Simulation summary

Compound	Space group	Case	Functional	Remark	Result
scandium trialuminide	Pm-3m, no. 221	Ge substituting for Sc (GeSc)	r²SCAN	not checked against measurements	formation energy relative to that of Ge's most stable site (extreme Al-rich limit, where a native defect costs no energy) 0.56 eV; formation energy relative to that of Ge's most stable site (extreme Sc-rich limit, where a native defect costs no energy) 4.02 eV; formation energy relative to that of Ge's most stable site (chemical potentials midway between their two extremes) 2.29 eV
PtSi	Pnma	Ge on Si's site	PBEsol	not checked against measurements; the crystal distorts easily, so it may depend on the cell	formation energy relative to that of Ge's most stable site (extreme Pt-rich limit, where a native defect costs no energy) 0.00 eV; formation energy relative to that of Ge's most stable site (extreme Si-rich limit, where a native defect costs no energy) 0.00 eV; formation energy relative to that of Ge's most stable site (chemical potentials midway between their two extremes) 0.00 eV
titanium disilicide	Fddd, no. 70	Ge substituting for Ti (GeTi), axes labelled so that c > b > a	RPBE	not checked against measurements	formation energy relative to that of Ge's most stable site (extreme Ti-rich limit, where a native defect costs no energy) 4.91 eV; formation energy relative to that of Ge's most stable site (extreme Si-rich limit, where a native defect costs no energy) 0.00 eV; formation energy relative to that of Ge's most stable site (chemical potentials midway between their two extremes) 2.38 eV
ruthenium aluminide	Pm-3m, no. 221	Ge substituting for Ru (GeRu)	r²SCAN	not checked against measurements	formation energy relative to that of Ge's most stable site (extreme Ru-rich limit, where a native defect costs no energy) 2.24 eV; formation energy relative to that of Ge's most stable site (extreme Al-rich limit, where a native defect costs no energy) 0.34 eV; formation energy relative to that of Ge's most stable site (chemical potentials midway between their two extremes) 1.29 eV
Ni2Si	Pnma	Ge on Si's site	RPBE	not checked against measurements	formation energy relative to that of Ge's most stable site (extreme Ni-rich limit, where a native defect costs no energy) 0.00 eV; formation energy relative to that of Ge's most stable site (extreme Si-rich limit, where a native defect costs no energy) 0.00 eV; formation energy relative to that of Ge's most stable site (chemical potentials midway between their two extremes) 0.00 eV
niobium disilicide	P6_222, no. 180	Ge substituting for Nb (GeNb)	PBEsol	not checked against measurements	formation energy relative to that of Ge's most stable site (extreme Nb-rich limit, where a native defect costs no energy) 6.54 eV; formation energy relative to that of Ge's most stable site (extreme Si-rich limit, where a native defect costs no energy) 0.00 eV; formation energy relative to that of Ge's most stable site (chemical potentials midway between their two extremes) 3.26 eV
cobalt disilicide	Fm-3m, no. 225	interstitial Ge (Ge_i)	PBEsol	not checked against measurements	formation energy relative to that of Ge's most stable site (extreme Co-rich limit, where a native defect costs no energy) 3.16 eV; formation energy relative to that of Ge's most stable site (extreme Si-rich limit, where a native defect costs no energy) 2.93 eV; formation energy relative to that of Ge's most stable site (chemical potentials midway between their two extremes) 2.94 eV
tungsten disilicide	I4/mmm, no. 139	Ge substituting for W (GeW)	PBEsol	not checked against measurements	formation energy relative to that of Ge's most stable site (extreme W-rich limit, where a native defect costs no energy) 8.32 eV; formation energy relative to that of Ge's most stable site (extreme Si-rich limit, where a native defect costs no energy) 0.43 eV; formation energy relative to that of Ge's most stable site (chemical potentials midway between their two extremes) 4.38 eV